Simulation summary

the gas-phase dissociative ionization e⁻ + InMe(OSiMe3) → InMe + OSiMe3⁺ (rearranged) + 2 e⁻ was studied in PBE0-D3(BJ)//ωB97X-D3(BJ) (remark: not checked against measurements), where its thermodynamic threshold energy at 0 K equals 8.64 eV.

the gas-phase ion-pair formation e⁻ + n-C6H14 → nPr⁺ (rearranged) + nPr⁻ + e⁻ (parent molecule: hexane) was studied in CCSD(T)//ωB97X-D3(BJ) (remark: not checked against measurements), where its thermodynamic threshold energy at 0 K equals 11.05 eV.

Within PBE0-D3(BJ)//ωB97X-D3(BJ), the gas-phase dissociative ionization e⁻ + aniline → C6H6N⁺ (SMILES [NH]c1ccccc1) + H + 2 e⁻ is found to have a thermodynamic threshold energy at 0 K of 11.87 eV.

Within B2GP-PLYP-D3(BJ)//ωB97X-D3(BJ), the gas-phase dissociative electron attachment e⁻ + ZrCl3I → ZrCl3 + I⁻ (remark: not checked against measurements) is found to have a thermodynamic threshold energy at 0 K of 0.64 eV.

Within ωB97M-V//ωB97X-D3(BJ), the gas-phase ion-pair formation e⁻ + RhCp(N2) → RhCp⁻ + N2⁺ + e⁻ (remark: not checked against measurements; a ground state's spin is unsure) is found to have a thermodynamic threshold energy at 0 K of 16.09 eV.

Within CCSD(T)//ωB97X-D3(BJ), the gas-phase dissociative electron attachment e⁻ + InMe3(OH2) → InMe2(OH2) + CH3⁻ (remark: not checked against measurements) is found to have a thermodynamic threshold energy at 0 K of 2.77 eV.

Within CCSD(T)//ωB97X-D3(BJ), the electron-induced dipolar dissociation of gaseous SnH$_{3}$Br into H⁻ and SnH$_{2}$Br⁺ (remark: not checked against measurements) is found to have a thermodynamic threshold energy at 0 K of 10.15 eV.

dissociative electron capture by gaseous SiCl$_{2}$(OH$_{2}$) to form the SiCl$_{2}$⁻ anion and neutral H$_{2}$O was studied in PBE0-D3(BJ)//ωB97X-D3(BJ) (remark: not checked against measurements), where its thermodynamic threshold energy at 0 K equals -0.81 eV.

Within ωB97M-V//ωB97X-D3(BJ), the gas-phase dissociative electron attachment e⁻ + VH4 → VH3 + H⁻ (remark: not checked against measurements) is found to have a thermodynamic threshold energy at 0 K of 0.86 eV.

the gas-phase dissociative electron attachment e⁻ + CF3CH2I → CF3CHI⁻ + H (parent molecule: 1,1,1-trifluoro-2-iodoethane) was studied in PBE0-D3(BJ)//ωB97X-D3(BJ) (remark: not checked against measurements), where its thermodynamic threshold energy at 0 K equals 2.21 eV.

Within ωB97M-V//ωB97X-D3(BJ), the gas-phase dissociative ionization e⁻ + iPrCpH → C7H9⁺ (SMILES C[CH]C1=CC=CC1) + CH3 + 2 e⁻ (parent molecule: 1-isopropylcyclopentadiene) is found to have a thermodynamic threshold energy at 0 K of 9.42 eV.

Within CCSD(T)//ωB97X-D3(BJ), dissociative electron attachment to gas-phase SnClBr yielding SnBr⁻ + Cl (remark: not checked against measurements) is found to have a thermodynamic threshold energy at 0 K of 2.42 eV.

e + TaS → Ta+ + S- + e (ion-pair production, gas phase) was studied in r2SCAN-D4//ωB97X-D3(BJ) (remark: not checked against measurements; a ground state's spin is unsure; an atom's spin-orbit lowering may be too small), where its thermodynamic threshold energy at 0 K equals 10.68 eV.

the dissociative (e,2e) reaction of gas-phase MgI(OH) leading to neutral Mg(OH) and the I⁺ ion was studied in r2SCAN-D4//ωB97X-D3(BJ) (remark: not checked against measurements), where its thermodynamic threshold energy at 0 K equals 13.79 eV.

Within CCSD(T)//ωB97X-D3(BJ), the dissociative (e,2e) reaction of gas-phase NHCl leading to neutral NCl and the H⁺ ion (remark: not checked against measurements) is found to have a thermodynamic threshold energy at 0 K of 16.89 eV.

Within B2GP-PLYP-D3(BJ)//ωB97X-D3(BJ), dissociative electron capture by gaseous GeOCl to give GeCl + O⁻ (remark: not checked against measurements) is found to have a thermodynamic threshold energy at 0 K of 2.49 eV.

the gas-phase dissociative electron attachment e⁻ + triaz → (CH3)2CHNNN⁻ + iPr (parent molecule: the neutral radical of the 1,3-diisopropyltriazenido ligand) was studied in r2SCAN-D4//ωB97X-D3(BJ) (remark: not checked against measurements), where its thermodynamic threshold energy at 0 K equals 0.46 eV.

Within ωB97M-V//ωB97X-D3(BJ), the gas-phase dissociative electron attachment e⁻ + IrFCl → IrF⁻ + Cl (remark: not checked against measurements) is found to have a thermodynamic threshold energy at 0 K of 2.45 eV.

the gas-phase dissociative ionization e⁻ + SI2 → SI⁺ + I + 2 e⁻ was studied in B2GP-PLYP-D3(BJ)//ωB97X-D3(BJ) (remark: not checked against measurements), where its thermodynamic threshold energy at 0 K equals 10.48 eV.

Within B2GP-PLYP-D3(BJ)//ωB97X-D3(BJ), the gas-phase dissociative electron attachment e⁻ + n-C4H10 → nPr⁻ + CH3 (parent molecule: butane) (remark: not checked against measurements) is found to have a thermodynamic threshold energy at 0 K of 3.79 eV.

Within ωB97M-V//ωB97X-D3(BJ), dissociative electron attachment to gas-phase SiOCl yielding SiO⁻ + Cl (remark: not checked against measurements) is found to have a thermodynamic threshold energy at 0 K of 1.76 eV.

Within B2GP-PLYP-D3(BJ)//ωB97X-D3(BJ), the gas-phase ion-pair formation e⁻ + SnMe3(CH2Ph) → SnMe2(CH2Ph)⁺ + CH3⁻ + e⁻ (remark: not checked against measurements) is found to have a thermodynamic threshold energy at 0 K of 8.92 eV.

Within CCSD(T)//ωB97X-D3(BJ), the gas-phase dissociative ionization e⁻ + SnMe2(NH2)2 → SnMe2(NH2) + NH2⁺ + 2 e⁻ (remark: not checked against measurements) is found to have a thermodynamic threshold energy at 0 K of 14.40 eV.

Within PBE0-D3(BJ)//ωB97X-D3(BJ), the gas-phase dissociative electron attachment e⁻ + Nb(NtBu)F → NbF + NtBu⁻ (remark: not checked against measurements) is found to have a thermodynamic threshold energy at 0 K of 5.00 eV.

the gas-phase dissociative ionization e⁻ + SnMeF2 → SnMeF + F⁺ + 2 e⁻ was studied in CCSD(T)//ωB97X-D3(BJ) (remark: not checked against measurements), where its thermodynamic threshold energy at 0 K equals 20.88 eV.

the gas-phase dissociative electron attachment e⁻ + Ru(acac)(cod) → Ru(cod) + acac⁻ (acac: acetylacetonato, cod: 1,5-cyclooctadiene) was studied in PBE0-D3(BJ)//ωB97X-D3(BJ) (remark: not checked against measurements), where its thermodynamic threshold energy at 0 K equals 1.47 eV.

Within PBE0-D3(BJ)//ωB97X-D3(BJ), the gas-phase dissociative electron attachment e⁻ + AsCl2(NHtBu) → AsCl(NHtBu) + Cl⁻ (remark: not checked against measurements) is found to have a thermodynamic threshold energy at 0 K of -0.19 eV.

the gas-phase dissociative ionization e⁻ + SiH3(SiMe3) → SiH2(SiMe3) + H⁺ + 2 e⁻ was studied in CCSD(T)//ωB97X-D3(BJ) (remark: not checked against measurements), where its thermodynamic threshold energy at 0 K equals 17.34 eV.

dissociative electron attachment to gas-phase MgHCl yielding MgCl⁻ + H was studied in r2SCAN-D4//ωB97X-D3(BJ) (remark: not checked against measurements), where its thermodynamic threshold energy at 0 K equals 1.43 eV.

the electron-induced dipolar dissociation of gaseous GeHFCl into H⁻ and GeFCl⁺ was studied in B2GP-PLYP-D3(BJ)//ωB97X-D3(BJ) (remark: not checked against measurements), where its thermodynamic threshold energy at 0 K equals 11.29 eV.

dissociative electron capture by gaseous HCNH to give HNC + H⁻ (parent molecule: iminomethyl radical) was studied in B2GP-PLYP-D3(BJ)//ωB97X-D3(BJ) (remark: not checked against measurements), where its thermodynamic threshold energy at 0 K equals 0.85 eV.

the dissociative (e,2e) reaction of gas-phase RuI(CO)$_{4}$ leading to neutral Ru(CO)$_{4}$ and the I⁺ ion was studied in PBE0-D3(BJ)//ωB97X-D3(BJ) (remark: not checked against measurements; includes a large, rough spin-orbit shift), where its thermodynamic threshold energy at 0 K equals 12.36 eV.